Calculated properties

crystal; symmetry; system; method; remark; principal ⁵¹V hyperfine value (smallest in size) [MHz]; principal ⁵¹V hyperfine value (middle in size) [MHz]; principal ⁵¹V hyperfine value (largest in size) [MHz]; core-polarization part of the isotropic ⁵¹V hyperfine coupling [MHz]
4H-SiC; P63mc; vanadium (V, which isn't a vacancy) on Si's site next to interstitial H, 4H polytype, charge +1, spin 1/2, on the quasi-cubic site of Si, about C1 symmetry, nucleus: V with 1 H at 1.85 Å, 4 C at 1.89 to 2.19 Å and 3 Si at 2.55 to 2.62 Å, part of the defect and with the most spin; DFT-HSE06; "transition-metal guests' couplings missed their lab check; the orbital term is left out, and may be large"; 8.80; -56.6; -292; -235